compound	space group	system	theory	average outward movement of the atoms coordinating the defect site [Å]	largest atomic shift in the host crystal [Å]
InGaPAs	P3m1	neutral As(In) defect, 36-atom simulation cell	GGA-PBE	-0.023	0.071
NiCo2S4	I41/amd	neutral S-on-Ni antisite, 28-atom cell	GGA-PBEsol	0.189	0.226
NbSnS2	P63/mmc	neutral Sn-on-Nb antisite, 32-atom cell	GGA-PBE	0.109	0.112
rock-salt ScN	Fm-3m	neutral Va(N) defect, 54-atom simulation cell	GGA-PBEsol	0.084	0.084